harmonic transition-state theory on r²SCAN+rVV10//rev-vdW-DF2 gives the decomposition of MoOCl4* to MoCl4* + O* over silicon-terminated tetragonal MoSi2(112) with preadsorbed hydrogen (7.3 atoms/nm²) (1.24 nm² cell) (remark: the same calculation in rev-vdW-DF2 missed its lab check on clean surfaces' barriers; the layer rearranges into a higher form than its reference, and a lower one may exist; the barrier may be too high, as the path starts above the reactants' lowest state; the surface itself rearranges; may be too fast, as any rise to the separated fragments isn't counted) a log10 kf(200 °C) in s⁻¹ of 1.3, a log10 kf(300 °C) in s⁻¹ of 3.2 and a log10 kf(400 °C) in s⁻¹ of 4.5.
PBE0-D3(BJ)//ωB97X-D3(BJ) gives the gas-phase ligand-exchange reaction WOF4 + SiH2Cl2 → WH(O)F3 + SiHCl2F (remark: not checked against measurements) a ΔrH(298 K) of -7.2 kJ/mol.
r²SCAN + T-matrix and Boltzmann transport predicts that an interstitial iron atom in indium nitride InN (charge +2, 4 unpaired electrons, no free-carrier scattering, averaged over directions) (remark: this method missed its lab check on dopants that give free carriers; the defect's scattering is probably a little low; leaves out scattering by the defect's spin or reorientation) has a threshold defect concentration (10% decrease in lattice thermal conductivity κ_lat, 300 K) of 4.3e+18 per cm³ and a threshold defect concentration (50% decrease in lattice thermal conductivity κ_lat, 300 K) of 7e+19 per cm³.
HSE06 hybrid DFT predicts that a magnesium atom occupying a silicon lattice site complexed with a beryllium atom occupying a silicon lattice site in 4H-SiC (on the hexagonal site of Si and the hexagonal site of Si, net spin 1 μB at charge -1 and 0 μB at charge -2, in a metastable form at charge -2) (remark: the spin is unsure; such barriers missed their lab check, and real ones can be far lower) has a Marcus activation energy for electron capture by the defect in charge state -1 of 1.76 eV and a Marcus barrier for valence-band hole capture by the -2 charge state of 0.37 eV.
RPBE//rev-vdW-DF2 predicts that the reaction Rh(MeCp)(chd)* → Rh(MeCp)* + chd* on Rh(211) precovered with 7.9 O per nm² (1.78 nm² cell, chd: 1,3-cyclohexadiene) (remark: the barrier may be too high, as the path starts above the reactants' lowest state; the surface itself rearranges; the layer rearranges into a higher form than its reference, and a lower one may exist; it binds differently on the clean surface; the clean surface's value is doubtful) has a ΔEa,app (covered − clean), with gas-phase reference states of 3.28 eV.
r²SCAN with HSE06 band edges predicts that S on P's site in Ga3AlP4 (space group P-43m) (an ordered alloy, in the growth that favours it most, with chemical potentials relative to the elements of -1.78 eV for S and -1.05 eV for P) (remark: not checked against measurements) has a formation energy E_f of the defect with charge +1 for a Fermi level at the top of the valence band of -0.62 eV and a defect formation energy E^f for a mid-gap Fermi level of 0.52 eV.
TASK gives interstitial H near the interface of amorphous La2O3 on amorphous HfO2 (0.7 Å into the amorphous La2O3 from interface 1, bonded to 1 O at charge +1, bonded to 1 Hf + 2 La at charge -1) (remark: one site in one model; a metastable level in HSE06; its depth differs with its charge; the same calculation in HSE06 missed its lab check) an ε(+1/0) − E_VBM, a-La2O3 of 4.05 eV.
rev-vdW-DF2 gives the reaction AlH(CH3)2* → Al(CH3)2* + H* on Al/Ni-terminated NiAl(110) precovered with 3.0 Me-amd per nm² (1.64 nm² cell, Me-amd: N,N'-dimethylacetamidinate) (remark: this method puts whole depositions too far uphill) a reaction energy E_rxn, non-interacting separate adsorbates of -0.62 eV.
HSE06 hybrid DFT gives an interstitial aluminum atom in zircon-type ZrSiO4 (in the lowest form on its migration path) (remark: not checked against measurements) a relaxation volume of the defect with charge +3, electron chemical potential at the VBM of 8.9 Å³ and a relaxation volume ΔV_rel of the +3 charge state, Fermi energy at the conduction band edge of 22.2 Å³.
DD-r²SCAN gives Ca on La's site next to Ca on La's site in rhombohedral LaAlO3 (space group R-3c) (in its lowest form at each charge) (remark: not checked against measurements) an acceptor level (0/1-) above Ev of 0.98 eV.
ωB97M-V//ωB97X-D3(BJ) predicts that the gas-phase dissociation YCp2(SiH3)⁺ (rearranged) → YCp(SiH3)⁺ + Cp (remark: not checked against measurements) has a reaction energy for dissociation at 0 K of 3.25 eV.
RPBE//rev-vdW-DF2 gives H2O* → OH* + H* on Mo(321) precovered with 1.2 C6H6/nm² (1.67 nm² cell) (remark: any barrier to entering the layer is left out) a transition-state energy relative to the gas-phase reactant of 0.13 eV.
r²SCAN on HSE06 geometries predicts that an yttrium atom occupying an aluminum lattice site complexed with a carbon atom occupying an oxygen lattice site in sapphire (Al2O3) (charge +3, spin 1/2, about C1 symmetry, nucleus: O with 1 C at 1.41 Å, 2 Al at 1.91 to 2.11 Å and 1 Y at 2.39 Å, 1.41 Å from the atom with the most spin) has an e²qQ/h for ¹⁷O of -8.01 MHz and an atomic spin population (Voronoi partitioning) of 0.067 electrons.
HSE06 on r²SCAN+rVV10 geometries gives Sc,F-codoped t-Hf0.5Zr0.5O2 (P42/nmc) with 3.12% Sc on the cation sublattice and 1.56% F on the anion sublattice (stress-free, one quasi-random Zr16Hf15ScO63F cell) (remark: the same calculation in r2SCAN+rVV10 missed its lab check) a ΔE relative to the polar Pca2_1 phase of 57.3 meV per formula unit.
HSE06 hybrid DFT predicts that a silicon atom occupying a zirconium lattice site complexed with a germanium atom occupying a zirconium lattice site in m-ZrO2 (charge -1, spin 1/2, about C1 symmetry, nucleus: Zr with 7 O at 2.05 to 2.27 Å, 3.64 Å from the atom with the most spin) (remark: this charge is never the stable one; the isotropic part is numerically unsure by about 3 MHz; the isotropic part lacks core polarization) has an isotropic component of the ⁹¹Zr hyperfine tensor of -5.30 MHz.
HSE06 hybrid DFT gives an oxygen vacancy complexed with a sulfur atom occupying an oxygen lattice site in baddeleyite-type HfO2 (on the O site with 3 Hf neighbours at a mean 2.08 Å and the O site with 3 Hf neighbours at a mean 2.08 Å, net spin 1 μB at charge +3 and 0 μB at charge +2, in a metastable form at charge +3) (remark: it has rearranged away from the named sites; one charge is never the lowest (negative U)) a triple donor level (3+/2+) above Ev of 0.74 eV and a triple donor level (3+/2+) below Ec of 4.98 eV.